DFT results

- NbV2C2 (R-3m): LDA density of states within about 0.2 eV of the Fermi level 0.521 states/eV per atom
- CaPd2PAs (I4mm), (100) slab, film 6.3 angstroms in thickness: r2SCAN+D3(BJ) density of states within about 0.2 eV of the Fermi level 0.362 states/eV per atom
- MgSc2Au4In (R-3m), (11-20) slab, film 7.0 angstroms in thickness: SOGGA density of states within about 0.2 eV of the Fermi level 0.567 states/eV per atom
- Sr2Ru3O8 (C2/m), (110) slab, film 5.4 angstroms in thickness: AM05 density of states within about 0.2 eV of the Fermi level 0.733 states/eV per atom, spin polarisation near the Fermi level -1.84 %, largest spin moment on one atom 0.574 μB
- CaCu2Si (R-3m): PBEsol density of states within about 0.2 eV of the Fermi level 0.341 states/eV per atom, mean Fermi velocity 6.871 10⁵ m/s
- TiAl (R-3m): HSE06 density of states within about 0.2 eV of the Fermi level 0.750 states/eV per atom, mean Fermi velocity 4.073 10⁵ m/s
- VSnS2Se2 (Pm), atomically thin sheet, 2-layer stack: rev-vdW-DF2 density of states within about 0.2 eV of the Fermi level 0.453 states/eV per atom, largest spin moment on one atom 0.789 μB
- Mg2PtAg3O6, (010) film, about 14 Å thick ({11-20} on the underlying hexagonal axes), with Ca for the outermost Mg: HISS density of states within about 0.2 eV of the Fermi level 0.336 states/eV per atom
- AuCu2Zn (I-4m2), (100) slab, film 7.5 angstroms in thickness: r2SCAN+rVV10 density of states within about 0.2 eV of the Fermi level 0.287 states/eV per atom
- Sc2AgGa (P4/mmm), (110) slab, film 4.7 angstroms in thickness: HSE06 density of states within about 0.2 eV of the Fermi level 0.582 states/eV per atom
- TaPt2 (Pnma), (001) slab, film 17.0 angstroms in thickness: HISS density of states within about 0.2 eV of the Fermi level 0.322 states/eV per atom
- Hf2TaAu (P4/mmm), (110) slab, film 4.7 angstroms in thickness: SG4 density of states within about 0.2 eV of the Fermi level 1.243 states/eV per atom
- Mo2ReSSe5 (Cm): r2SCAN+D3(BJ) density of states within about 0.2 eV of the Fermi level 0.510 states/eV per atom
- L12 Ni3Ge (Pm-3m), (111) slab, film 8.1 angstroms in thickness: PBEsol density of states within about 0.2 eV of the Fermi level 1.257 states/eV per atom
- V4Co5 (I4/mmm), (100) slab, film 7.6 angstroms in thickness: r2SCAN density of states within about 0.2 eV of the Fermi level 1.099 states/eV per atom
- BaMgAg2In (I-4m2), (100) slab, film 6.8 angstroms in thickness: PBEsol (remark: doubtful) density of states within about 0.2 eV of the Fermi level 0.464 states/eV per atom
- La2AlSi (P2_1/m), (100) slab, film 11.7 angstroms in thickness: AM05 density of states within about 0.2 eV of the Fermi level 1.166 states/eV per atom
- FeCo3Ge (Cmcm): PBEsol density of states within about 0.2 eV of the Fermi level 0.705 states/eV per atom, spin polarisation near the Fermi level -33.83 %, shear modulus (Hill average) 88.68 GPa, Young's modulus (Hill average) 234.5 GPa, largest spin moment on one atom 2.687 μB, Poisson's ratio (Hill average) 0.322
- Co3Zn2Ge2 (R-3m), (0001) slab, film 19.3 angstroms in thickness: TASK density of states within about 0.2 eV of the Fermi level 0.546 states/eV per atom
- TiPdIn (P6_3/mmc), (10-10) slab, film 4.0 angstroms in thickness: r2SCAN+D3(BJ) density of states within about 0.2 eV of the Fermi level 1.296 states/eV per atom
- MgYNiCu (F-43m): r2SCAN density of states within about 0.2 eV of the Fermi level 0.660 states/eV per atom, mean Fermi velocity 5.619 10⁵ m/s
- Ti3FeIr2 (P4/mmm), (101) slab, film 14.0 angstroms in thickness: LDA density of states within about 0.2 eV of the Fermi level 0.811 states/eV per atom
- HfPo (P6_3/mmc): HSEsol density of states within about 0.2 eV of the Fermi level 0.278 states/eV per atom
- Fe3Pt2Ni (C2/m), (100) slab, film 6.4 angstroms in thickness: LDA+SOC density of states within about 0.2 eV of the Fermi level 0.975 states/eV per atom, largest spin moment on one atom 2.708 μB, largest orbital moment on one atom, in size 0.079 μB